DFT results

## N_O in a-InGaZnO₄ (cooling rate 3 K/ps), site mean
HSE06 results
remark: a learned potential made the glass; not checked against measurements, and a related check on crystals missed
ε(+/-) − Ev: 1.65 eV

## alpha-Al₂O₃ (R3̄c), substitutional Bi on the Al site, global-minimum configuration found for each charge state
DD-r2SCAN results
remark: not checked against measurements
ε(2+/+) − Ev: 3.67 eV
shift per unit pressure of the (+2/+1) defect level measured from the valence band edge, ET − EV: 8 meV/GPa
pressure coefficient of the energy separation from the (+2/+1) level up to the CBM: 42 meV/GPa

## monoclinic HfO₂, substitutional Cr on the Hf site, total spin moment of 2 μB in the 0 charge state and 3 μB in the -1 charge state
r2SCAN results
remark: this method missed its lab check
ε(0/-) − Ev: 1.15 eV
Ec − ε(0/-): 3.44 eV

## c-In₂O₃, substitutional S on the O site, total spin moment of 0 μB in the +6 charge state and 1 μB in the +5 charge state
HISS results
remark: it has rearranged away from the named sites; the same atoms are lower as another defect; one charge is never the lowest (negative U); an unsure charge correction; this method missed its lab check
ε(6+/5+) − Ev: 2.13 eV
Ec − ε(6+/5+): 1.42 eV